1. Sr3CdF8 (Pm-3m): r²SCAN+rVV10 calculated least direct gap 5.80 eV
2. La₂PdAu (Amm2): r²SCAN net magnetic moment 0.00 μB/atom
3. ZnIn₂S₄ (I-4): r²SCAN+rVV10 formation energy -0.81 eV/atom
4. BaNiGa (Pnma): r²SCAN net magnetic moment 0.00 μB/atom
5. Ca₂Ga₂Se₂S₃ (P-3m1): optB86b-vdW volume 24.2 Å³/atom
6. layer of GaInAs₂ on +0%-strained AlGa₃As₂Sb₂, starting with the cation plane: PBE (remark: positive if it keeps its carrier in the second material) valence band offset 0.214 eV, conduction band offset -0.432 eV
7. YRuSi (Pnma): r²SCAN density 6.76 g/cm³, energy above competing phases 19 meV/atom, cohesive energy 5.89 eV/atom, states at Fermi level 0.78 per eV per atom
8. CaPtAl₄Si₂ (P-3m1): PBEsol density 4.25 g/cm³, states at Fermi level 0.24 per eV per atom
9. cubic Rb₂SnBr₆: r²SCAN+rVV10 net magnetic moment 0.00 μB/atom
10. SiC: 4H-SiC with 2 Cl and 1 H added, in charge state +2, structure 891754: r²SCAN energy from the start -1.45 eV
11. α-MgCl2 (R-3m): DD-r²SCANH calculated band gap 9.02 eV; vs measured: band gap 9.2 eV
12. CuScSe₂ (P3m1), (01-12) surface: HSE06, with the vacuum from r²SCAN+rVV10 ionisation energy by HSE06 5.38 eV, electron affinity by HSE06 at the most stable face 3.86 eV